Compound  Space group  Functional  Reflectivity at 450 nm [%]  Reflectivity at 550 nm [%]  Reflectivity at 633 nm [%]  Reflectivity at 650 nm [%]
Mg3Ir3Cu2B  P-62m  r2SCAN meta-GGA  47  49  50  49
NiRu4Al5  P4/mmm  r2SCAN meta-GGA  38  36  48  52
RhBe  Pm-3m  r2SCAN meta-GGA  36  59  76  78
YPt4Zn8  I4/mmm  r2SCAN meta-GGA  45  62  69  71
ordered W0.5Mo0.5Si2  C2/m  r2SCAN meta-GGA  52  46  44  44
Mn4ZnAlC2  P-6m2  r2SCAN meta-GGA  46  51  49  50
ErNiGe  Pnma  r2SCAN meta-GGA  40  44  48  49
YZr2Pt9  P4/mmm  r2SCAN meta-GGA  63  57  59  59
SrPt2B2C  I4/mmm  r2SCAN meta-GGA  44  49  50  50
Ti2NbIr5  Pbam  r2SCAN meta-GGA  60  57  57  58
NbRuAs  P-62m  r2SCAN meta-GGA  54  57  58  57
Ca2Ir3PtGa4  P-4m2  r2SCAN meta-GGA  56  60  60  61
BaTi3Bi4  Fmmm  r2SCAN+rVV10  42  46  54  55
EuHg  Pm-3m  r2SCAN meta-GGA  58  53  57  58
CoNi  C2/m  r2SCAN meta-GGA  67  69  69  69
ThCr2Si2-type SrPd2Sb2  I4/mmm  r2SCAN meta-GGA  46  44  47  47
Sr2Rh3Ge5  Ibam  r2SCAN meta-GGA  43  50  51  52
Ni9Ga2Ge  P4/mmm  r2SCAN meta-GGA  62  69  68  69
Fe2IrPd  P4/mmm  r2SCAN meta-GGA  67  67  60  60
V3W4Mo4  C2/m  r2SCAN meta-GGA  56  56  58  59
SrRu2Si2  I4/mmm  r2SCAN meta-GGA  39  39  41  43
RuRh5Pt2  I4/mmm  r2SCAN meta-GGA  76  80  81  81
TaIr3  P6_3/mmc  r2SCAN meta-GGA  54  53  52  51
Pt3Ga4  C2/m  r2SCAN meta-GGA  56  52  52  51